Relaxed structures from a DFT study of H at the coincidence interface of Cu(111) with β-Si3N4(0001)

They can include metastable forms and reference structures, such as a clean host or a free molecule. Learned potentials proposed many of the starting structures, and made any amorphous part.

A slab (Cu59N32Si24), relaxed in r2SCAN with the first 23 atoms held:
115
Lattice="7.5849 0 0 -3.7924 6.5687 0 0 0 37.65" pbc="T T F"
N 2.398 0.211 15.464
N 6.218 1.977 15.464
Si 0.215 2.674 15.516
N 0.006 4.386 15.549
N 2.779 4.402 15.464
Si -1.581 5.061 15.516
Si 1.384 5.423 15.516
Si 2.376 1.151 16.909
Si 5.415 1.488 16.909
N 1.024 2.183 16.947
N 3.798 2.197 16.91
Si 3.604 3.951 16.909
N -2.411 4.607 16.947
N 1.406 6.37 16.947
Cu 0.073 2.856 18.585
Cu -1.353 5.094 18.585
Cu 1.298 5.21 18.585
Cu 3.698 0.677 18.944
Cu 5.165 2.87 18.944
Cu 2.532 3.043 18.944
Cu 1.276 0.68 18.962
Cu 6.373 0.77 18.962
Cu 3.747 5.14 18.962
N 0.006 4.386 6.495
N 2.367 0.26 6.712
N 6.191 1.925 6.712
N 2.837 4.405 6.712
Si -0.025 2.71 6.966
Si 1.473 5.197 6.966
Si -1.43 5.251 6.966
Si 2.403 1.184 8.115
Si 5.373 1.495 8.115
Si 3.619 3.911 8.115
N 3.798 2.197 8.157
N 1.031 2.269 8.217
N -2.34 4.557 8.217
N 1.327 6.332 8.217
N 2.349 0.248 9.64
N 6.21 1.916 9.64
N 0.006 4.386 9.644
N 2.835 4.426 9.64
Si 0.184 2.659 9.694
Si -1.579 5.095 9.694
Si 1.413 5.404 9.694
Si 2.412 1.171 11.1
Si 5.38 1.509 11.1
N 1.013 2.193 11.131
N 3.798 2.197 11.111
Si 3.603 3.911 11.1
N -2.397 4.61 11.131
N 1.402 6.355 11.131
N 2.387 0.226 12.563
N 6.211 1.96 12.563
Si 0.203 2.672 12.588
N 0.006 4.386 12.589
N 2.797 4.404 12.563
Si -1.577 5.072 12.588
Si 1.392 5.414 12.588
Si 2.409 1.169 14.017
Si 5.383 1.508 14.016
N 1.011 2.185 14.037
N 3.798 2.197 14.043
Si 3.603 3.913 14.016
N -2.403 4.617 14.037
N 1.41 6.357 14.037
Cu 0.003 4.389 20.652
Cu 5.05 0.001 20.927
Cu -1.216 2.217 20.939
Cu 1.265 2.212 20.926
Cu -2.513 4.384 20.928
Cu 2.493 4.417 20.94
Cu -1.268 6.529 20.94
Cu 0.004 0.01 20.983
Cu 3.798 2.199 20.958
Cu 0.001 1.481 23.005
Cu 2.521 1.465 22.986
Cu 5.066 1.475 22.991
Cu -1.249 3.672 22.96
Cu 1.244 3.671 22.96
Cu 3.781 3.671 22.989
Cu -2.528 5.846 23.009
Cu -0.002 5.833 22.957
Cu 2.52 5.853 23.003
Cu 3.789 0.743 25.033
Cu 2.517 2.933 25.048
Cu 5.053 2.943 25.036
Cu -1.266 5.12 25.048
Cu 1.253 5.124 25.046
Cu 6.319 0.745 25.058
Cu 1.256 0.75 25.063
Cu 0 2.938 25.058
Cu 3.789 5.126 25.061
Cu -0.013 0.021 27.118
Cu 2.519 0.021 27.101
Cu 5.045 0.02 27.101
Cu -1.277 2.211 27.102
Cu 1.255 2.209 27.138
Cu 3.783 2.209 27.103
Cu -2.539 4.401 27.12
Cu -0.009 4.397 27.116
Cu 2.515 4.399 27.105
Cu 5.042 1.491 29.136
Cu 0 1.495 29.191
Cu 2.502 1.494 29.19
Cu -1.251 3.659 29.17
Cu 1.248 3.672 29.187
Cu 3.743 3.663 29.169
Cu -0.006 5.842 29.155
Cu 2.501 5.84 29.162
Cu -2.54 5.912 29.16
Cu 3.829 0.709 31.093
Cu 6.262 0.719 31.094
Cu 5.035 2.938 31.119
Cu -1.316 5.162 31.094
Cu 3.829 5.172 31.094

A slab (Cu60HN32Si24), relaxed in r2SCAN with the first 23 atoms held:
117
Lattice="7.5849 0 0 -3.7924 6.5687 0 0 0 37.65" pbc="T T F"
N 2.398 0.211 15.464
N 6.218 1.977 15.464
Si 0.215 2.674 15.516
N 0.006 4.386 15.549
N 2.779 4.402 15.464
Si -1.581 5.061 15.516
Si 1.384 5.423 15.516
Si 2.376 1.151 16.909
Si 5.415 1.488 16.909
N 1.024 2.183 16.947
N 3.798 2.197 16.91
Si 3.604 3.951 16.909
N -2.411 4.607 16.947
N 1.406 6.37 16.947
Cu 0.073 2.856 18.585
Cu -1.353 5.094 18.585
Cu 1.298 5.21 18.585
Cu 3.698 0.677 18.944
Cu 5.165 2.87 18.944
Cu 2.532 3.043 18.944
Cu 1.276 0.68 18.962
Cu 6.373 0.77 18.962
Cu 3.747 5.14 18.962
H 2.813 0.671 5.966
N -0.002 4.394 6.503
N 6.197 1.935 6.721
N 2.808 4.401 6.717
Si -1.671 5.094 6.677
N 2.374 0.226 6.763
Si -0.029 2.744 6.982
Si 1.438 5.182 7.002
Si 5.381 1.502 8.127
N 3.801 2.212 8.128
Si 3.614 3.939 8.121
Si 2.416 1.21 8.19
N 1.022 2.25 8.228
N -2.379 4.635 8.194
N 1.318 6.348 8.227
N 2.367 0.253 9.644
N 6.202 1.931 9.645
N 0.003 4.385 9.629
N 2.821 4.425 9.643
Si 0.179 2.664 9.707
Si -1.58 5.098 9.654
Si 1.402 5.409 9.702
Si 2.413 1.175 11.115
Si 5.375 1.514 11.109
N 1.009 2.187 11.133
N 3.795 2.205 11.101
Si 3.607 3.923 11.101
N -2.394 4.623 11.11
N 1.397 6.361 11.133
N 2.39 0.226 12.563
N 6.208 1.964 12.564
Si 0.201 2.673 12.593
N 0.007 4.386 12.578
N 2.8 4.41 12.561
Si -1.578 5.072 12.579
Si 1.392 5.415 12.591
Si 2.41 1.169 14.023
Si 5.381 1.509 14.023
N 1.01 2.184 14.035
N 3.797 2.198 14.035
Si 3.604 3.916 14.02
N -2.401 4.618 14.029
N 1.409 6.358 14.036
Cu 0.005 4.387 20.653
Cu -1.215 2.215 20.941
Cu 1.266 2.21 20.926
Cu -2.512 4.383 20.926
Cu 2.494 4.416 20.94
Cu -1.267 6.528 20.94
Cu 1.258 6.567 20.927
Cu 0.004 0.008 20.981
Cu 3.797 2.197 20.958
Cu 0.002 1.477 23.006
Cu 2.521 1.46 22.987
Cu 5.066 1.471 22.989
Cu -1.251 3.67 22.96
Cu 1.244 3.669 22.956
Cu 3.783 3.669 22.988
Cu -2.528 5.843 23.007
Cu -0.002 5.832 22.959
Cu 2.52 5.85 23.005
Cu 3.791 0.737 25.037
Cu -0.003 2.937 25.05
Cu 2.515 2.931 25.035
Cu 5.053 2.938 25.037
Cu 1.252 5.121 25.049
Cu 1.254 0.742 25.062
Cu 6.318 0.737 25.062
Cu -1.266 5.117 25.051
Cu 3.789 5.125 25.061
Cu 2.519 0.012 27.103
Cu 5.046 0.011 27.11
Cu 7.574 0.014 27.141
Cu -1.272 2.205 27.1
Cu 1.252 2.206 27.111
Cu 3.782 2.203 27.096
Cu -2.535 4.395 27.112
Cu -0.011 4.392 27.124
Cu 2.516 4.394 27.1
Cu 2.497 1.465 29.137
Cu 5.059 1.467 29.137
Cu 3.776 3.685 29.137
Cu -0.016 1.512 29.185
Cu -1.264 3.674 29.186
Cu 1.234 3.676 29.188
Cu -2.512 5.839 29.184
Cu -0.016 5.836 29.186
Cu 2.482 5.835 29.186
Cu 1.247 0.745 31.134
Cu 6.307 0.743 31.135
Cu 3.779 0.787 31.123
Cu 2.553 2.912 31.123
Cu 5.004 2.912 31.123
Cu 3.78 5.127 31.135

A slab (Cu60HN32Si24), relaxed in r2SCAN with the first 23 atoms held:
117
Lattice="7.5849 0 0 -3.7924 6.5687 0 0 0 37.65" pbc="T T F"
N 2.398 0.211 15.464
N 6.218 1.977 15.464
Si 0.215 2.674 15.516
N 0.006 4.386 15.549
N 2.779 4.402 15.464
Si -1.581 5.061 15.516
Si 1.384 5.423 15.516
Si 2.376 1.151 16.909
Si 5.415 1.488 16.909
N 1.024 2.183 16.947
N 3.798 2.197 16.91
Si 3.604 3.951 16.909
N -2.411 4.607 16.947
N 1.406 6.37 16.947
Cu 0.073 2.856 18.585
Cu -1.353 5.094 18.585
Cu 1.298 5.21 18.585
Cu 3.698 0.677 18.944
Cu 5.165 2.87 18.944
Cu 2.532 3.043 18.944
Cu 1.276 0.68 18.962
Cu 6.373 0.77 18.962
Cu 3.747 5.14 18.962
H 6.026 1.357 5.69
N 0.149 4.704 6.431
N 5.826 0.868 6.545
N 2.275 0.315 6.712
Si 1.184 3.304 6.696
N 2.581 4.417 6.866
Si 1.548 5.808 6.879
Si -1.328 5.316 6.974
Si 2.35 1.196 8.125
N 3.775 2.234 8.096
N -2.328 4.546 8.149
Si 5.283 1.414 8.153
N 1.048 2.361 8.163
Si 3.609 3.937 8.174
N 1.197 6.34 8.45
N 2.282 0.251 9.628
N 6.197 1.924 9.571
Si 0.163 2.675 9.617
N -0.036 4.376 9.686
N 2.838 4.432 9.672
Si -1.599 5.09 9.684
Si 1.375 5.36 9.779
Si 2.376 1.174 11.092
Si 5.379 1.494 11.082
N 0.982 2.199 11.089
N 3.789 2.179 11.077
Si 3.603 3.896 11.125
N -2.408 4.605 11.127
N 1.41 6.347 11.181
N 6.201 1.969 12.542
N 2.368 0.229 12.553
Si 0.196 2.676 12.567
N 0.004 4.391 12.597
N 2.791 4.384 12.577
Si -1.58 5.073 12.586
Si 1.395 5.41 12.622
Si 2.401 1.168 14.015
Si 5.385 1.512 14.014
N 1.002 2.183 14.023
N 3.797 2.19 14.034
Si 3.605 3.906 14.028
N -2.403 4.615 14.034
N 1.417 6.361 14.049
Cu 0.005 4.387 20.653
Cu -1.215 2.215 20.94
Cu 1.266 2.21 20.926
Cu -2.511 4.383 20.926
Cu 2.494 4.415 20.94
Cu -1.266 6.528 20.94
Cu 1.258 6.567 20.927
Cu 0.004 0.008 20.981
Cu 3.797 2.197 20.958
Cu 0.002 1.477 23.006
Cu 2.522 1.46 22.987
Cu 5.067 1.471 22.989
Cu -1.251 3.67 22.96
Cu 1.245 3.669 22.956
Cu 3.783 3.669 22.988
Cu -2.527 5.843 23.007
Cu -0.002 5.831 22.959
Cu 2.52 5.85 23.005
Cu 3.792 0.737 25.037
Cu -0.002 2.936 25.05
Cu 2.516 2.93 25.035
Cu 5.053 2.938 25.036
Cu 1.253 5.12 25.049
Cu 1.254 0.742 25.061
Cu 6.319 0.737 25.062
Cu -1.266 5.116 25.051
Cu 3.79 5.125 25.061
Cu 2.52 0.011 27.103
Cu 5.047 0.011 27.11
Cu 7.575 0.013 27.141
Cu -1.272 2.205 27.1
Cu 1.253 2.206 27.111
Cu 3.782 2.202 27.096
Cu -2.535 4.394 27.112
Cu -0.01 4.392 27.124
Cu 2.517 4.394 27.1
Cu 2.497 1.464 29.137
Cu 5.06 1.466 29.137
Cu 3.777 3.684 29.137
Cu -0.016 1.512 29.185
Cu -1.263 3.674 29.186
Cu 1.235 3.676 29.188
Cu -2.511 5.839 29.184
Cu -0.015 5.836 29.186
Cu 2.483 5.834 29.186
Cu 1.248 0.745 31.134
Cu 6.308 0.742 31.135
Cu 3.779 0.786 31.123
Cu 2.554 2.912 31.123
Cu 5.005 2.912 31.122
Cu 3.781 5.126 31.135

A slab (Cu60N32Si24), relaxed in r2SCAN with the first 23 atoms held:
116
Lattice="7.5849 0 0 -3.7924 6.5687 0 0 0 37.65" pbc="T T F"
N 2.398 0.211 15.464
N 6.218 1.977 15.464
Si 0.215 2.674 15.516
N 0.006 4.386 15.549
N 2.779 4.402 15.464
Si -1.581 5.061 15.516
Si 1.384 5.423 15.516
Si 2.376 1.151 16.909
Si 5.415 1.488 16.909
N 1.024 2.183 16.947
N 3.798 2.197 16.91
Si 3.604 3.951 16.909
N -2.411 4.607 16.947
N 1.406 6.37 16.947
Cu 0.073 2.856 18.585
Cu -1.353 5.094 18.585
Cu 1.298 5.21 18.585
Cu 3.698 0.677 18.944
Cu 5.165 2.87 18.944
Cu 2.532 3.043 18.944
Cu 1.276 0.68 18.962
Cu 6.373 0.77 18.962
Cu 3.747 5.14 18.962
N 0.114 4.697 6.373
N 5.98 0.994 6.545
N 2.268 0.34 6.701
Si 1.691 5.998 6.85
N 2.565 4.445 6.912
Si -1.34 5.341 6.937
Si 1.116 3.557 7.038
Si 2.404 1.195 8.116
Si 5.328 1.418 8.087
N 3.795 2.252 8.107
N -2.316 4.577 8.144
N 1.054 2.346 8.184
Si 3.647 3.944 8.193
N 1.126 6.348 8.44
N 2.288 0.261 9.631
N 6.197 1.911 9.578
Si 0.146 2.653 9.649
N -0.024 4.36 9.673
N 2.847 4.455 9.674
Si -1.588 5.101 9.674
Si 1.373 5.383 9.762
Si 2.386 1.177 11.093
Si 5.375 1.496 11.073
N 0.988 2.197 11.102
N 3.789 2.191 11.087
Si 3.608 3.909 11.123
N -2.397 4.611 11.122
N 1.397 6.349 11.182
N 6.2 1.966 12.543
N 2.373 0.23 12.556
Si 0.194 2.674 12.572
N 0.006 4.389 12.6
N 2.796 4.394 12.578
Si -1.576 5.074 12.582
Si 1.394 5.411 12.618
Si 2.403 1.169 14.014
Si 5.385 1.511 14.01
N 1.003 2.183 14.028
N 3.797 2.192 14.041
Si 3.607 3.908 14.025
N -2.401 4.616 14.035
N 1.415 6.361 14.052
Cu 0.006 4.386 20.654
Cu -1.214 2.214 20.94
Cu 1.268 2.209 20.926
Cu -2.51 4.382 20.926
Cu 2.496 4.415 20.94
Cu -1.266 6.527 20.939
Cu 1.259 6.566 20.927
Cu 0.005 0.007 20.981
Cu 3.798 2.196 20.958
Cu 0.004 1.476 23.006
Cu 2.524 1.458 22.987
Cu 5.069 1.47 22.988
Cu -1.249 3.668 22.959
Cu 1.247 3.668 22.956
Cu 3.785 3.668 22.988
Cu -2.525 5.842 23.006
Cu 0 5.83 22.959
Cu 2.522 5.848 23.005
Cu 3.794 0.735 25.037
Cu 0 2.935 25.049
Cu 2.519 2.928 25.035
Cu 5.056 2.936 25.036
Cu 1.256 5.118 25.049
Cu 1.257 0.74 25.061
Cu 6.322 0.735 25.062
Cu -1.263 5.114 25.05
Cu 3.793 5.123 25.061
Cu -0.007 0.011 27.141
Cu 2.523 0.009 27.102
Cu 5.051 0.008 27.11
Cu -1.268 2.202 27.1
Cu 1.256 2.203 27.111
Cu 3.786 2.199 27.096
Cu -2.531 4.392 27.112
Cu -0.007 4.389 27.124
Cu 2.521 4.391 27.1
Cu 2.501 1.461 29.136
Cu 5.065 1.462 29.136
Cu 3.781 3.681 29.136
Cu -0.011 1.509 29.185
Cu -1.259 3.67 29.185
Cu 1.239 3.672 29.188
Cu -2.508 5.835 29.183
Cu -0.011 5.832 29.185
Cu 2.487 5.831 29.186
Cu 1.252 0.74 31.133
Cu 6.313 0.738 31.135
Cu 3.784 0.782 31.122
Cu 2.558 2.907 31.123
Cu 5.009 2.908 31.122
Cu 3.786 5.122 31.134
